Simulation summary

- Chevrel-phase SmMo₆Se₈: r2SCAN interband imaginary permittivity ε″ at 3 eV 13, interband imaginary permittivity ε″ at 5 eV 13
- V₃W₂Cr (Cmmm): r2SCAN ⟨q_Bader⟩(V) 0.66 e, ⟨q_Bader⟩(W) -0.91 e, ⟨q_Bader⟩(Cr) -0.15 e
- CsScP2S7 (C2): r2SCAN+rVV10 bulk/shear modulus ratio 1.83, longitudinal wave speed cL 3.52 km s⁻¹, sound velocity vT (shear mode) 1.98 km s⁻¹, mean sound speed 2.20 km s⁻¹, TD 222 K, minimum lattice contribution to the thermal conductivity 0.48 W/(m·K)
- AgZn₆Ga₅ (Pmmm): r2SCAN optical reflectivity R at 450 nm 78 %, optical reflectivity R at 550 nm 78 %, optical reflectivity R at 633 nm 78 %, optical reflectivity R at 650 nm 78 %
- V₄GaAl (P4/mmm): r2SCAN plasma frequency 3.16 eV, RMS Fermi velocity 2.25 ×10⁵ m/s, ρ0 × λ 11.5 ×10⁻¹⁶ Ω m², ωp,min 1.13 eV, ħω_p (max) 3.79 eV, electrical resistivity times electron mean free path (ρ·λ) for transport along the best axis 8.06 ×10⁻¹⁶ Ω m²
- Sr₂Ag₂F₇ (C2/m): r2SCAN elastic constant C46 1.5 GPa
- LiAgThTe₃ (Cmcm): r2SCAN+rVV10 Ag 4d orbital occupancy per atom 9.8, normalized first moment of the occupied Ag 4d projected density of states about the VBM -4.42 eV, Th 6d orbital occupancy per atom 2.5, Th 5f orbital occupancy per atom 0.6, normalized first moment of the occupied Th 5f projected density of states about the VBM -1.26 eV, Te 5s orbital occupancy per atom 1.8
- ErBi₂O₄I (P4/mmm): r2SCAN average electron effective mass 0.24 m_0